Computed values

The reaction Hf(NMe2)4 → HfC8H24N4(H)* (in which the surface's O-H bond parts, with what it took from the surface in brackets; Hf(NMe2)4 = tetrakis(dimethylamido)hafnium) at a full inhibitor layer of 1-hexyne (bound by BuCCH + OH* → C6H9* + H2O; 5.0 per nm²) on amorphous HfO2 with 6.7 OH per nm² (1.19 nm² cell) was studied in r2SCAN+rVV10 (remark: an unconfirmed saddle; one patch of a glass that a learned potential made; the inhibitors move aside, over an unknown barrier), where its N–H distance between the reacting atoms in the transition state equals 1.27 Å and its O–H distance between the reacting atoms in the transition state equals 1.29 Å.